Calculations on a Zn atom (neighbours O at 1.84, 1.85 and 1.93 Å; nearest metal In at 2.95 Å; 3.83 Å from the defect) at interstitial H (charge +1; as a hydroxyl; nearest metals In at 2.6 Å, In at 2.6 Å, Zn at 3.7 Å, Zn at 3.7 Å and Zn at 3.8 Å) in reduced-density amorphous InGaZnO4 (ρ = 4.75 g cm⁻³) with HSE06 ΔSCF on r2SCAN geometries (remark: not checked against measurements; a learned potential made the glass; without the cell's charged background, about 0.2 eV higher per unit of positive charge) yield a core-level Zn 2p binding-energy shift (relative to its element's mean in the defect-free film) of 0.73 eV.
With r2SCAN ΔSCF on HSE06 geometries, we obtain for a Zn atom (bonded to 3 O at 1.94 to 2.00 Å and 1 In at 2.75 Å; 2.1 Å from the defect's centre; 1.5 Å into the amorphous In3GaZn2O8 from the interface) at an O vacancy with added 2 H (charge +2; 2.0 Å into the amorphous In3GaZn2O8 from the interface) in a stack of a-Al2O3/a-In3GaZn2O8 stack (remark: atoms' shifts narrowly missed their lab check; one small model of the interface; includes a wider rearrangement of the stack; the passivant doesn't stay bonded at the defect) a core-level Zn 2p binding-energy shift (relative to the same atom without the defect) of 0.50 eV.
Calculations on a Zn atom (neighbours O at 1.96, 1.96 and 2.08 Å; H at 1.67 Å; nearest metal Zn at 2.76 Å; 1.67 Å from the defect) at an O vacancy holding two H (charge +2; as one H on metal and a hydroxyl; the missing O was bonded to 1 In and 3 Zn; nearest metals Zn at 2.0 Å, Zn at 2.3 Å, Zn at 2.4 Å, In at 2.4 Å and Zn at 3.2 Å) in amorphous indium-zinc oxide (1:3 In:Zn) with HSE06 ΔSCF on r2SCAN geometries (remark: not checked against measurements; a learned potential made the glass; without the cell's charged background, about 0.2 eV higher per unit of positive charge) yield a core-level Zn 2p binding-energy shift (relative to its element's mean in the defect-free film) of 0.46 eV.
With LAK ΔSCF on r2SCAN geometries, we obtain for a Zn atom (neighbours O at 1.89, 1.96 and 1.97 Å; H at 1.74 Å; nearest metal Zn at 2.96 Å; 1.74 Å from the defect) at an O vacancy holding one H (charge +1; as H on metal; the missing O was bonded to 2 In and 2 Zn; nearest metals In at 1.9 Å, Zn at 1.9 Å, In at 2.4 Å, Zn at 2.4 Å and Zn at 3.7 Å) in amorphous phase of In-Ga-Zn-O with 2:1:3 cation stoichiometry (remark: not checked against measurements; a learned potential made the glass; without the cell's charged background, about 0.2 eV higher per unit of positive charge) a core-level Zn 2p binding-energy shift (relative to its element's mean in the defect-free film) of 0.36 eV.
With HSE06 ΔSCF on r2SCAN geometries, we obtain for a random atom in amorphous gallium-zinc oxide (1:5 Ga:Zn) (non-defective) (remark: not checked against measurements; a learned potential made the glass) a core-level Zn 2p binding-energy shift (relative to its element's mean in the defect-free film, highest of 4 sites) of 0.89 eV and a scatter (1σ) of the core-level Zn 2p binding-energy shift (over 4 sites) of 0.49 eV.
With HSE06 ΔSCF, we obtain for a Zn atom (bonded to 4 O at 2.04 to 2.13 Å; 1.9 Å from the defect's centre; 1.6 Å into the amorphous In3GaZn2O8 from the interface) at an O vacancy (charge 0; 1.6 Å into the amorphous In3GaZn2O8 from the interface) in a stack of a-HfO2/a-In3GaZn2O8 stack (remark: atoms' shifts narrowly missed their lab check; one small model of the interface) a core-level Zn 2p binding-energy shift (relative to the same atom without the defect) of -0.18 eV.
With PBEsol ΔSCF on r2SCAN geometries, we obtain for Zn on Ga's site next to interstitial H in wurtzite GaN (P63mc) (charge 0, atom: Zn with 1 H at 1.81 Å and 3 N at 1.94 Å, part of the defect) (remark: such values missed their lab check, which had only other elements) a core-level Zn 2p binding-energy shift (relative to Zn on Ga's site at charge -1) of 1.34 eV.
With PBEsol ΔSCF on HSE06 geometries, we obtain for a Zn atom (bonded to 4 O at 1.90 to 2.04 Å; 2.5 Å from the defect's centre; 2.0 Å into the amorphous InGaZn4O7 from the interface) at an O vacancy with added 2 H (charge +2; 0.1 Å into the amorphous InGaZn4O7 from the interface) in a stack of a-HfO2/a-InGaZn4O7 stack (remark: atoms' shifts narrowly missed their lab check; one small model of the interface; includes a wider rearrangement of the stack) a core-level Zn 2p binding-energy shift (relative to the mean line inside the amorphous InGaZn4O7 without the defect) of 0.02 eV, an initial-state part of the Zn 2p shift (relative to the mean line inside the amorphous InGaZn4O7 without the defect) of 0.10 eV and a final-state (screening) part of the Zn 2p shift (relative to the mean line inside the amorphous InGaZn4O7 without the defect) of -0.08 eV.
With r2SCAN ΔSCF, we obtain for a Zn atom (with a share of the trapped electrons; neighbours O at 1.96, 1.99 and 2.08 Å; nearest metal Zn at 2.46 Å; 2.44 Å from the defect) at interstitial H (charge -1; as a hydroxyl; nearest metals Ga at 2.4 Å, Zn at 2.4 Å, Zn at 2.6 Å, Zn at 2.7 Å and Zn at 2.9 Å) in amorphous In-Ga-Zn oxide (In:Ga:Zn = 2:1:2) (remark: not checked against measurements; a learned potential made the glass; metals trap two of the electrons, and in HSE06 such forms are almost never as stable as charge +1; includes a lasting rearrangement of the glass; without the cell's charged background, about 0.2 eV higher per unit of positive charge) a core-level Zn 2p binding-energy shift (relative to its element's mean in the defect-free film) of 0.25 eV.
Calculations on a random atom in amorphous indium-zinc oxide (2:1 In:Zn) (non-defective) with LAK ΔSCF on r2SCAN geometries (remark: not checked against measurements; a learned potential made the glass) yield a core-level Zn 2p binding-energy shift (relative to its element's mean in the defect-free film, mean over 4 sites) of -0.35 eV, a core-level Zn 2p binding-energy shift (relative to its element's mean in the defect-free film, lowest of 4 sites) of -0.55 eV, a core-level Zn 2p binding-energy shift (relative to its element's mean in the defect-free film, highest of 4 sites) of -0.09 eV and a scatter (1σ) of the core-level Zn 2p binding-energy shift (over 4 sites) of 0.21 eV.
With LAK ΔSCF on r2SCAN geometries, we obtain for a Zn atom (neighbours O at 1.88, 1.98 and 2.01 Å; H at 1.68 Å; nearest metal Zn at 2.88 Å; 1.68 Å from the defect) at an O vacancy holding two H (charge 0; as two H on metals; the missing O was bonded to 4 In; nearest metals In at 2.3 Å, In at 2.6 Å, In at 2.6 Å, In at 2.8 Å and Zn at 3.0 Å) in amorphous In-Zn oxide (In:Zn = 1:2) (remark: not checked against measurements; a learned potential made the glass) a core-level Zn 2p binding-energy shift (relative to its element's mean in the defect-free film) of -0.04 eV.
With HSE06 ΔSCF on r2SCAN geometries, we obtain for a Zn atom (neighbours O at 1.90, 2.04, 2.08, 2.12 and 2.19 Å; nearest metal Ga at 2.73 Å) in amorphous phase of In-Ga-Zn-O with 1:1:2 cation stoichiometry (pristine, quenched model 4) (remark: not checked against measurements; a learned potential made the glass) a core-level Zn 2p binding-energy shift (relative to its element's mean in the defect-free film) of -0.14 eV.
With r2SCAN ΔSCF, we obtain for a Zn atom (neighbours O at 1.86, 1.86 and 2.01 Å; nearest metal In at 3.02 Å; 2.51 Å from the defect) at an O vacancy (charge +2; the missing O was bonded to 3 In and 1 Zn; nearest metals In at 2.4 Å, In at 2.4 Å, In at 2.5 Å, Zn at 2.5 Å and Zn at 3.2 Å) in amorphous In-Ga-Zn oxide (In:Ga:Zn = 4:1:1) (remark: not checked against measurements; a learned potential made the glass; without the cell's charged background, about 0.2 eV higher per unit of positive charge) a core-level Zn 2p binding-energy shift (relative to its element's mean in the defect-free film) of 0.37 eV.
With PBEsol ΔSCF on r2SCAN geometries, we obtain for a germanium dopant on a zinc site (Ge_Zn) in wurtzite zinc oxide (P63mc) (charge +2, atom: Zn with 4 O at 1.93 to 2.11 Å, 3.3 Å from the defect) (remark: such values missed their lab check, which had only other elements) a core-level Zn 2p binding-energy shift (relative to the perfect crystal) of 1.01 eV.
Calculations on a Zn atom (neighbours O at 1.92, 2.01 and 2.01 Å; H at 1.66 Å; nearest metal Zn at 2.57 Å; 1.66 Å from the defect) at interstitial H (charge -1; as H on metal; nearest metals Zn at 1.7 Å, Zn at 1.8 Å, Zn at 2.4 Å, Zn at 2.6 Å and Zn at 2.6 Å) in amorphous phase of In-Ga-Zn-O with 1:1:4 cation stoichiometry with LAK ΔSCF on r2SCAN geometries (remark: not checked against measurements; a learned potential made the glass; usually not the lowest form at this charge; without the cell's charged background, about 0.2 eV higher per unit of positive charge) yield a core-level Zn 2p binding-energy shift (relative to its element's mean in the defect-free film) of 0.16 eV.
With HSE06 ΔSCF on r2SCAN geometries, we obtain for a Zn atom (neighbours O at 1.98, 2.00, 2.02 and 2.07 Å; nearest metal Ga at 3.03 Å) in amorphous phase of In-Ga-Zn-O with 1:3:2 cation stoichiometry (pristine, quenched model 3) (remark: not checked against measurements; a learned potential made the glass) a core-level Zn 2p binding-energy shift (relative to its element's mean in the defect-free film) of -0.22 eV.